With DFT (r2SCAN), we obtain for a Zn atom (bonded to 4 O; 3.36 Å from the defect) at interstitial H (charge +1; as a hydroxyl; nearest metals In at 2.6 Å, In at 2.6 Å, Ga at 2.8 Å, Zn at 3.4 Å and In at 3.5 Å) in underdense amorphous InGaZnO4 of density 4.75 g/cm³ (remark: such values missed their lab check; a learned potential made the glass) a ⁶⁷Zn quadrupole coupling constant (C_Q) of 10.6 MHz and a ηQ of 0.27.